Al$_2$Co$_2$Ti (space group R3m, rhombohedral), (11$\bar{2}$0) surface, 4.1 Å thick film
functional: PBEsol+DMFT
largest instantaneous d-shell magnetic moment: 1.666 μ_B

V$_2$W$_2$S$_7$Se (space group Cm, monoclinic), neutral vanadium vacancy defect (site 1 of 2), supercell size: 24 atoms
functional: PBEsol+DMFT
largest instantaneous d-shell magnetic moment: 1.780 μ_B

TiKS$_2$ (space group R3m, rhombohedral), (11$\bar{2}$0) surface, 3.5 Å thick film
functional: PBEsol+DMFT
largest instantaneous d-shell magnetic moment: 1.596 μ_B

Co$_7$Fe$_5$ (space group P3m1, trigonal), iridium on the cobalt site (site 7 of 7), dopant: Ir, 14.3%
functional: PBEsol+DMFT
largest instantaneous d-shell magnetic moment: 2.243 μ_B